Si–Si bond-breaking reaction in H2O solution between the OH⁻ anion and an edge SiH(OH)-Si unit of the H-saturated Si10 cage representing a silicon (100) facet, microsolvated by 3 extra waters, 1 mol/L etchant, associative route | ωB97M-V/SMD//B3LYP-D4 (remark: this method missed its lab check) | gas-phase ΔE_el part of the activation Gibbs energy at 25 °C 33.0 kJ mol⁻¹ | continuum solvation component of the Gibbs free energy barrier at 25 °C 15.2 kJ mol⁻¹ | vibrational zero-point term in the activation Gibbs energy at T = 25 °C 0.1 kJ mol⁻¹ | thermal correction to ΔH‡ at 25 °C (ZPE not included) -5.1 kJ mol⁻¹ | −TΔS‡ at 25 °C 13.8 kJ mol⁻¹